Simulation summary

At the r2SCAN+rVV10 level, an NbOI2-type monolayer of NbOI2 (at +2% strain along the metal-oxygen chain axis with the other axis held, in a form with no polar shift, on the polar form's lattice) (remark: not checked against measurements) shows a ΔE relative to the polar phase of 138.27 meV per 8-atom cell.

According to DFT-PBEsol, an NbOI2-type monolayer of NbOBr2 (at -2% strain along the halogen-bridged axis with the other axis held, in a form with no polar shift, on the polar form's lattice) (remark: not checked against measurements) has a ΔE relative to the polar phase of 21.04 meV per 8-atom cell.